DFT results

free-standing (112) slab of tetragonal (P42/nmc) HfO2 with 8 cation layers, indexed on a 3.6 × 3.6 × 5.2 Å cell, with 1 H2O taken up on each face per 36 Å² cell by PBEsol on r2SCAN+rVV10 geometries (remark: not checked against measurements; it may have no barrier to the lower form; only metastable) -> energy relative to the bulk monoclinic (P21/c) phase and free H2O at 0 K 310.8 meV per cation